Calculated properties

Task: estimate the r2SCAN result for vacancy-compensated Fe-doped Pca2₁ Hf0.5Zr0.5O2, Fe on 12.5% of cation sites and vacancies on 3.12% of O sites (zero stress, one Hf14Zr14Fe4O62 SQS supercell, coherent switching path through the t-phase) (remark: not checked against measurements).
Answer: ΔEsw (switching barrier) 69.6 meV per formula unit, end-point energy difference of the switching path (final minus initial) at fixed dopant arrangement 61.1 meV per formula unit and half the switched polarization along c 38.8 μC/cm²

Q: What does r2SCAN give for polar orthorhombic (Pca21) ZrO2 with Al on 6.25% of the cation sites and compensating vacancies on 1.56% of the O sites ((001) film at +1% biaxial strain, one quasi-random Zr30Al2O63 cell, lowest unconstrained path found for polarization reversal in 32 formula units) (remark: not checked against measurements; the path passes a structure below both polar states)?
A: The ΔEsw (switching barrier) is 11.1 meV per formula unit.